| Formula | Functional | Smallest bond length between Ta of the adsorbate and N of the surface [Å] | Minimum Ta-Ta bond length between adsorbate and surface [Å] | Smallest bond length between N of the adsorbate and Ta of the surface [Å] | r(Ta–Br) within the adsorbate [Å] | r(Br–H) within the adsorbate [Å] | r(Ta–N) within the adsorbate [Å] |
|---|---|---|---|---|---|---|---|
| Ta(HBr)N adsorbed on the N-terminated (10-11) surface of ε-TaN | rev-vdW-DF2 | 2.17 | 2.67 | 2.07 | 2.81 | 1.46 | 1.89 |